## Ag2Cr3NbS8 in P1
r2SCAN meta-GGA results
formation energy per atom: -0.86 eV per atom

## Ca6RhSb2 in P-62m
r2SCAN+rVV10 results
Ca 3d projected DOS at the Fermi level (states/eV per Ca atom): 0.23
Rh 4d projected DOS at the Fermi level (states/eV per Rh atom): 0.055
Sb 5s projected DOS at the Fermi level (states/eV per Sb atom): 0.015
Sb 5p projected DOS at the Fermi level (states/eV per Sb atom): 0.12

## Ho2SiO4Se in Pbcm
r2SCAN meta-GGA results
nearest-neighbour Si–O distance: 1.63 angstrom
nearest-neighbour Ho–O distance: 2.32 angstrom
nearest-neighbour Ho–Se distance: 2.86 angstrom

## Y2Ni4In3 in Cmce
r2SCAN meta-GGA results
average volume of yttrium atoms by Bader partitioning: 16.0 Å³
average volume of nickel atoms by Bader partitioning: 16.7 Å³
average volume of indium atoms by Bader partitioning: 21.0 Å³

## Ac3Ta2N5S2 in I4/mmm
r2SCAN + spin-orbit coupling results
Eg (r2SCAN+SOC): 0.60 eV

## La2CoAgN in P4/mmm
r2SCAN meta-GGA results
ħω_p (intraband, unscreened): 3.24 eV
lowest-energy plasmon: 10.52 eV
solar absorptivity of the opaque material: 46 %
luminous transmittance of a 10 nm thick film: 32 %
mean ε2 over 800–2500 nm (interband only, no Drude term): 27

## CrPd9Ga2 in P4/mmm
r2SCAN meta-GGA results
remark: metallic, and in good metals electrons carry most of the heat
K/G: 3.45
longitudinal elastic wave velocity (vl): 4.70 km/s
sound velocity vT (shear mode): 2.15 km/s
vm: 2.42 km/s
Debye temp.: 295 K
minimal lattice thermal conductivity (k_min): 0.84 W m⁻¹ K⁻¹

## C14H6Ag2N2O10U in P-1
r2SCAN+rVV10 results
Ag 4d electron count per atom (filled states): 9.9
band center ε_4d − E_VBM of occupied Ag states: -1.20 eV
U 6d electron count per atom (filled states): 1.8
band center ε_6d − E_VBM of occupied U states: -4.07 eV
U 5f electron count per atom (filled states): 2.6
band center ε_5f − E_VBM of occupied U states: -2.43 eV

## ZnNi3O7 in R-3
r2SCAN+U results
hole effective mass mh* in the (001) plane: 33 m0
hole effective mass along the c axis: 21 m0

## Ca5Si2N6 in C2/m
HSE06 hybrid DFT results
computed band-gap energy: 3.72 eV

## HfCoNiSi2 in I-4m2
r2SCAN meta-GGA results
formation energy per atom: -0.73 eV per atom

## GdTa6Cl18 in R-3
r2SCAN+rVV10 results
electron eff. mass (ab plane): 42 m0
electron effective mass along [001]: 13 m0